{"formula": "amorphous InGaZnO4 of low density (5.53 g/cm³)", "case": "Zn atom (bonded to 4 O; 2.50 Å from the defect) at interstitial H (charge -1; as a hydroxyl; nearest metals Zn at 2.4 Å, Zn at 2.5 Å, Zn at 2.6 Å, In at 3.3 Å and Ga at 3.4 Å)", "xc": "LAK on r²SCAN geometries", "remark": "such values missed their lab check; a learned potential made the glass; it may ionize in a larger cell; metals trap two of the electrons, and in HSE06 such forms are almost never as stable as charge +1; includes a lasting rearrangement of the glass", "nuclear quadrupole coupling constant C_Q of ⁶⁷Zn [MHz]": 22.2}